[DFT-LDA] Mg6In8Ga (space group R-3, No. 148) (remark: doubtful: it includes the strain energy of another functional's geometry): formation enthalpy = -0.03 eV atom⁻¹
[HSE06 hybrid DFT] Ta3W5 (space group P4/mmm), (110) surface, 11.3 Å film: theoretical band-gap energy = 0.00 eV
[optB86b-vdW] Sr2Rh4InAs3 (space group P-4m2, No. 115), neutral Rh vacancy (V_Rh) (site 2 of 3), supercell size: 30 atoms, reference: pure elements (remark: doubtful: it includes the strain energy of another functional's geometry): energy of formation = 1.20 eV
[r²SCAN+SOC] ordered W0.25Mo0.75C (space group Pmn21, No. 31), neutral C vacancy (V_C) (next to 4 Mo and 2 W), supercell size: 32 atoms, reference: pure elements (remark: doubtful: it includes the strain energy of another functional's geometry): energy of formation = 2.59 eV